When an Ge atom occupying an Zr site in amorphous Ru50Zr50 (site average) is calculated with r2SCAN meta-GGA (remark: this method missed its lab check; a learned potential made the glass; only 1 site gave a value; sites were chosen for an easy hop of the host's atom), the relative activation energy for vacancy hopping vs Zr (barrier difference less binding) is -0.21 eV.